Simulation summary

- strontium gallate in P2_1, at the lattice parameters of SrAl2O4: r²SCAN avg. NN distance rNN 1.913 angstrom, mean Ga-site bond distance (CN = 4) 1.831 angstrom
- Cu2HgGeSTe2Se in Cm, at the lattice parameters of Cu2HgSiSTe2Se: r²SCAN avg. NN distance rNN 2.414 angstrom, mean Ge-site bond distance (CN = 4) 2.466 angstrom
- LiCu3 in Pm-3m, [110]–[001] shear strain: +3.6%: r²SCAN avg. NN distance rNN 2.503 angstrom, shortest Cu–neighbor distance in the first coordination shell 2.503 angstrom, largest Cu–ligand distance in the first coordination shell 2.568 angstrom
- MgZn2Se3 in P31m, at the lattice parameters of MgZn2S3: r²SCAN avg. NN distance rNN 2.355 angstrom, mean Se-site bond distance (CN = 4) 2.375 angstrom